Calculated properties

two-atom system of uncharged K and Cr in free space, lowest-energy electronic solution found by scalar-relativistic r2SCAN => energy of the next electron configuration found above the lowest (1.3 Å apart) 0.32 eV, energy of the next electron configuration found above the lowest (1.4 Å apart) 0.02 eV, energy of the next electron configuration found above the lowest (1.5 Å apart) 0.36 eV, energy of the next electron configuration found above the lowest (1.6 Å apart) 0.69 eV, energy of the next electron configuration found above the lowest (2 Å apart) 0.93 eV, energy of the next electron configuration found above the lowest (2.2 Å apart) 0.86 eV
two-atom system of uncharged Cr and Hg in free space, lowest-energy electronic solution found by scalar-relativistic r2SCAN => energy of the next electron configuration found above the lowest (0.4 Å apart) 0.42 eV, energy of the next electron configuration found above the lowest (0.45 Å apart) 0.23 eV, energy of the next electron configuration found above the lowest (0.5 Å apart) 0.14 eV, energy of the next electron configuration found above the lowest (0.9 Å apart) 0.78 eV, energy of the next electron configuration found above the lowest (1 Å apart) 0.56 eV, energy of the next electron configuration found above the lowest (1.1 Å apart) 0.30 eV
two-atom system of uncharged C and Fe in free space, lowest-energy electronic solution found by scalar-relativistic r2SCAN => energy of the next electron configuration found above the lowest (0.35 Å apart) 0.14 eV, energy of the next electron configuration found above the lowest (0.4 Å apart) 0.03 eV, energy of the next electron configuration found above the lowest (0.45 Å apart) 0.08 eV, energy of the next electron configuration found above the lowest (0.5 Å apart) 0.17 eV, energy of the next electron configuration found above the lowest (0.6 Å apart) 0.66 eV, energy of the next electron configuration found above the lowest (0.7 Å apart) 0.74 eV
an isolated pair of neutral N and Zn atoms, lowest electronic state found by scalar-relativistic r2SCAN => energy of the next electron configuration found above the lowest (0.4 Å apart) 0.36 eV, energy of the next electron configuration found above the lowest (0.5 Å apart) 0.88 eV, energy of the next electron configuration found above the lowest (0.6 Å apart) 0.23 eV, energy of the next electron configuration found above the lowest (0.7 Å apart) 0.28 eV, energy of the next electron configuration found above the lowest (0.8 Å apart) 0.49 eV, energy of the next electron configuration found above the lowest (0.9 Å apart) 0.38 eV
an isolated pair of neutral Tc and Te atoms, lowest electronic state found by scalar-relativistic r2SCAN => energy of the next electron configuration found above the lowest (0.45 Å apart) 0.63 eV, energy of the next electron configuration found above the lowest (0.6 Å apart) 0.72 eV, energy of the next electron configuration found above the lowest (0.7 Å apart) 0.20 eV, energy of the next electron configuration found above the lowest (0.8 Å apart) 0.62 eV, energy of the next electron configuration found above the lowest (1.2 Å apart) 0.29 eV, energy of the next electron configuration found above the lowest (1.3 Å apart) 0.01 eV
two-atom system of uncharged B and Pb in free space, lowest-energy electronic solution found by scalar-relativistic r2SCAN => energy of the next electron configuration found above the lowest (1.6 Å apart) 0.67 eV, energy of the next electron configuration found above the lowest (1.8 Å apart) 0.17 eV, energy of the next electron configuration found above the lowest (2 Å apart) 0.75 eV
two-atom system of uncharged Ru and Rh in free space, lowest-energy electronic solution found by scalar-relativistic r2SCAN => energy of the next electron configuration found above the lowest (1.3 Å apart) 0.70 eV, energy of the next electron configuration found above the lowest (1.4 Å apart) 0.73 eV, energy of the next electron configuration found above the lowest (1.5 Å apart) 0.29 eV, energy of the next electron configuration found above the lowest (1.6 Å apart) 0.21 eV, energy of the next electron configuration found above the lowest (1.8 Å apart) 0.27 eV, energy of the next electron configuration found above the lowest (2 Å apart) 0.13 eV
two-atom system of uncharged O and Y in free space, lowest-energy electronic solution found by scalar-relativistic r2SCAN => energy of the next electron configuration found above the lowest (0.6 Å apart) 0.60 eV, energy of the next electron configuration found above the lowest (0.7 Å apart) 0.17 eV, energy of the next electron configuration found above the lowest (0.8 Å apart) 0.43 eV, energy of the next electron configuration found above the lowest (0.9 Å apart) 0.33 eV, energy of the next electron configuration found above the lowest (1 Å apart) 0.80 eV